Formula; Symmetry; System; Functional; Remark; Result
elementary step SiI₃CH₃* + * → SiI₂CH₃* + I* on Mo₅Si₃(110) with Si termination; -; -; rev-vdW-DF2; "this method missed its lab check; DFT didn't follow the whole path"; "barrier height from the adsorbed reactant to the transition state 0.14 eV; transition-state level on the energy profile, with the gas-phase reactant as zero -0.72 eV"
amorphous In-Ga-Zn oxide (In:Ga:Zn = 1:3:2); -; "Ga atom (bonded to 4 O; 3.30 Å from the defect) at an O vacancy with one H 3.8 Å away (charge -1; as H on metal; the missing O was bonded to 3 Ga; the metals nearest to the vacant site are Ga at 1.4 Å, In at 2.1 Å, Zn at 2.4 Å, Ga at 3.3 Å and Ga at 3.4 Å)"; LAK on r²SCAN geometries; "such values missed their lab check; a learned potential made the glass; metals trap two of the electrons, and in HSE06 such forms are almost never as stable as charge +1"; C_Q (e²qQ/h) of ⁷¹Ga -13.5 MHz
cleavage of (CH₃)₃CNH₂* into CH₃C(CH₂)(CH₃)NH₂* and H* on the (0001) face of ruthenium predosed with 1.9 chd per square nanometre; -; 1.59 nm² cell, chd: 1,3-cyclohexadiene; optB88-vdW//rev-vdW-DF2; "the same calculation in rev-vdW-DF2 missed its lab check on clean surfaces' barriers; the clean surface's cell may differ in width"; change in transition-state energy from the clean surface, with both energies relative to the gas 0.31 eV
decomposition of MoO₂Br₂* to MoOBr₂* + O* over silicon-terminated Mo₃Si(110) with preadsorbed chlorine (7.4 atoms/nm²); -; cell cross-section 1.35 nm^2; RPBE//rev-vdW-DF2; "the layer rearranges into a higher form than its reference, and a lower one may exist; the saddle has no imaginary mode on a rigid slab"; barrier height from the adsorbed reactant to the transition state 2.02 eV
subsurface interstitial F under the Si-terminated C49-TiSi₂(021) surface; -; axes a < c < b, the most weakly bound atom of an adsorbed layer of 9.8 F atoms/nm² (8 per cell), with the others left on the surface, most stable site 2.37 to 4.73 Å deep; RPBE on rescaled rev-vdW-DF2 geometries; "the same calculation in rev-vdW-DF2 missed its lab check on pure metals; the real surface would probably be partly covered by its own adatoms"; ΔE vs. F(ads) 3.46 eV
decomposition of surface-bound IrF₆ to surface-bound IrF₅ and F on Ir(211) with 3.7 coadsorbed Al atoms per nm²; -; cell cross-section 1.09 nm^2; harmonic transition-state theory on rev-vdW-DF2; "this method missed its lab check on clean surfaces' barriers; the surface itself rearranges; may be too fast, as any rise to the separated fragments isn't counted"; log10 of the reaction probability per incident gas molecule at 300 °C 0.0
tetragonal ordered Mg₀.₅Zn₀.₅Se; P-4m2; C dopant on a Zn site (C_{Zn}), ordered alloy; DD-RSH-CAM; -; spectral width of the emission at T = 300 K (h⁺ capture, initial q = 0) 0.52 eV
Si₀.₅Ge₀.₅(100) with Si–OH and Ge–H on every dimer, alternating between the two sides of the row; -; etch step (*GeH)(*Si)2Si(OH) + HF(g) → (*GeH)(*Si)2SiF + H2O(g) (HF replacing OH), central Si, starting bonds to O/Si/Si/Ge = 1.66/2.35/2.36/2.47 Å, dissociation of the 1.66 Å bond, 1.22 nm² per cell; HSE06-D3(BJ)//r²SCAN+rVV10 with a ωB97M-V cluster correction; "not checked against measurements; one random arrangement of the alloy"; "ΔE_ads prior to reaction (< 0 when bound) -0.63 eV; energy of the separated products relative to the separated reactants -0.39 eV; reaction energy from separated reactants to adsorbed products -0.82 eV; energy required to desorb the volatile reaction product 0.44 eV"
surface reaction AlH(CH₃)₂(ads) → Al(CH₃)₂(ads) + H(ads) on Al/Sc-terminated Al₃Sc(111) initially covered with 8.6 Cl adatoms per nm²; -; cell cross-section 1.16 nm^2; harmonic transition-state theory on rev-vdW-DF2; "this method missed its lab check on clean surfaces' barriers; the saddle has no imaginary mode on a rigid slab; the layer rearranges into a higher form than its reference, and a lower one may exist"; "lg(k_fwd/s⁻¹) at 200 °C 12.2; lg(k_fwd/s⁻¹) at 300 °C 12.3; lg(k_fwd/s⁻¹) at 400 °C 12.3"
single Ag adatom on single-layer WS₂ with its in-plane lattice constant expanded by 3% in both directions; -; -; r²SCAN+rVV10; -; "adatom–S bond length (shortest) at the lowest-barrier diffusion transition state 2.69 Å; height above the topmost atom of the clean surface at the saddle point of the lowest-barrier hop 2.11 Å; Bader charge at the saddle point for the most favorable hop 0.19 e; abs(μ_spin) on the adatom (Hirshfeld, easiest-hop saddle) 0.56 Bohr magnetons"
hydrogen-passivated Si(100)-2×1 surface with one hydrogen atom on each dimer atom; -; "etch step (*Si)2(*SiH)SiH + H(g) → (*Si)2SiH2 + *SiH (H• breaking the Si-Si dimer bond; doped with P; P in place of a subsurface Si, two bonds from the site), supercell cross-section 1.18 nm²"; rev-vdW-DF2//r²SCAN+rVV10; "not checked against measurements; a state is metallic, and so sensitive to the k-mesh; the radical is already chemically bound"; ΔE_ads prior to reaction (< 0 when bound) -1.48 eV
GaN (gallium nitride); -; Li-Mn pair (Li_{Ga}–Mn_{Ga}), charge -2, spin 2, about Cs symmetry, nucleus: Li with 4 N at 2.02 to 2.16 Å, part of the defect, 3.07 Å from the atom with the most spin; DFT-HSE06; -; "smallest-magnitude principal component of the ⁷Li HFC tensor -0.83 MHz; ⁷Li A-tensor eigenvalue with the second-largest absolute value -1.08 MHz; largest-magnitude principal value of the ⁷Li hyperfine tensor 2.14 MHz"
gaseous Ir(iPr-amd)(C2H4); -; name: (N,N'-diisopropylacetamidinato)(ethylene)iridium; G0W0@ωB97X-D3(BJ)//ωB97X-D3(BJ); not checked against measurements; "electron binding energy of occupied level 1, numbered downward from the highest with degenerate levels taken together 6.4 eV; electron binding energy of occupied level 2, numbered downward from the highest with degenerate levels taken together 6.5 eV; electron binding energy of occupied level 3, numbered downward from the highest with degenerate levels taken together 7.5 eV; electron binding energy of occupied level 4, numbered downward from the highest with degenerate levels taken together 7.9 eV; electron binding energy of occupied level 5, numbered downward from the highest with degenerate levels taken together 8.7 eV; electron binding energy of occupied level 6, numbered downward from the highest with degenerate levels taken together 9.6 eV"
(0001) surface of fluorinated α-Al₂O₃, 10.2 F atoms/nm²; -; top Al atom (originally bonded to 3 F and 3 O) carrying 1 I (the surface has 1 F fewer), surface: rebuilt, cell area: 1.37 nm²; r²SCAN+rVV10; the surface has many rebuilt forms, and lower ones may exist; outward displacement of the Al atom 0.02 Å
cubic ZrC (zirconium carbide); Fm-3m; Si in solid solution, Δμ_i ≤ 0 and vacancy E_f ≥ 0 as the only bounds on the rich limits, no limits from other compounds; optB86b-vdW on r²SCAN geometries; not checked against measurements; "activation energy for interstitial diffusion at equilibrium under Zr-rich conditions, referenced to the most stable site 5.71 eV; activation energy for interstitial diffusion at equilibrium under C-rich conditions, referenced to the most stable site 4.52 eV"
cubic InP (indium phosphide); F-43m; (111) facet, 20.5 Å thick slab, stepped cut, 8.35 × 8.35 Å surface cell, γ = 60°, topmost In atom on one of the two faces; DFT-r2SCAN; may depend on the slab's thickness; "QTAIM charge (lower of the 2 different values it takes) 0.81 e; q_Bader (higher of 2 distinct values) 0.84 e; nearest-neighbor In–P distance (smaller of 2 distinct values) 2.497 Å; distance from indium to the closest phosphorus atom (greater of 2 distinct values) 2.608 Å"
hydroxylated (001) surface of monoclinic HfO₂ with 7.6 bridging OH groups per nm²; -; "O atom (in MoO2; bonded to Mo, and to Hf of the surface) of the adsorbed product of the step O-H* + O-MoO2Cl* → (O)2MoO2* + HCl (earlier: MoO2Cl2 binds at O-H and loses Cl as HCl), θ = 0.95 nm⁻²"; PBEsol ΔSCF on r²SCAN+rVV10 geometries; "not checked against measurements; the product may have lower forms"; chemical shift ΔE_b of the oxygen 1s binding energy relative to oxygen bonded to molybdenum in MoO₂Cl₂ vapour -2.75 eV
OH-terminated α-cristobalite SiO₂(101) with 4.9 OH nm⁻² as single silanols; -; "reaction O-AlEt2* + N2O → O-AlEt(OEt)* + N2 (oxidant's insertion; following O-H* + AlEt3 → O-AlEt2* + C2H6; the grafted Al is bonded to one O and one OH of the surface), slab area 1.63 nm² per cell"; HSE06-D3(BJ)//r²SCAN+rVV10; -; lowest unoccupied eigenvalue of the final-state slab (E_vac = 0, any gas-phase product removed) -1.34 eV
an N vacancy near the interface of SiO2 on GaN(1-100); -; 0.5 Å into the GaN from interface 1, at a site bonded to 3 Ga + 1 Si; DFT-HSE06; "one site in one model; this method missed its lab check"; effective correlation energy U_eff at charge state -2 0.52 eV
a single W adatom on Al(111) under 3% of biaxial tension; -; -; DFT-PBEsol; "not checked against measurements; functionals disagree on its spin"; "adatom migration barrier for hopping in the most favourable direction 0.746 eV; E_a for exchange with a surface atom 0.226 eV"
amorphous indium gallium zinc oxide with an atomic ratio of In:Ga:Zn = 1:1:2; -; "Ga atom (bonded to 4 O; 3.59 Å from the defect) (the lower in coupling of 2 such) at an O vacancy holding two H (charge 0; as two H on metals; the missing O was bonded to 1 In, 1 Ga and 2 Zn; nearest metals In at 2.1 Å, Zn at 2.1 Å, Zn at 2.1 Å, Ga at 2.5 Å and Zn at 3.4 Å)"; DFT-r2SCAN; "such values missed their lab check; a learned potential made the glass"; "C_Q (e²qQ/h) of ⁷¹Ga -11.0 MHz; quadrupole asymmetry parameter η 0.50"
clean InN(0001)-(2×2) with In adatoms; -; neutral As atom on N's site, periodic surface cell, 1.30 nm²; HSE06-D3(BJ)//r²SCAN+rVV10; r2SCAN+rVV10 missed its lab check; subsurface segregation energy from layer 6 to layer 2, negative if favored -0.94 eV
InGaZnO4; P2/m; Al on Ga's site next to Li on Zn's site, with its cations ordered, net spin 2 μB at charge +1 and 1 μB at charge 0; DD-r²SCAN; "the pair isn't bound at some charges; such values missed their lab check"; "effective vibrational energy ħΩ of the charge +1 state along the +1/0 configuration coordinate 30 meV; reorganisation energy λ for q = 0, starting at the q = +1 equilibrium geometry 1.34 eV; Huang–Rhys factor in charge state 0, starting from the geometry of charge state +1 36; effective vibrational energy ħΩ of the charge 0 state along the +1/0 configuration coordinate 34 meV; full width at half maximum of the emission band at 0 K for electron capture at charge +1 0.54 eV"
single F-for-O substitution in an amorphous oxide with cation composition In:Ga:Zn = 5:1:3; -; average over sites; DD-PBE0; "a learned potential made the glass; not checked against measurements; a lower hop is often missed; one hop doesn't show how mobile it is"; lowest E_m for one F hop, q = +1 1.47 eV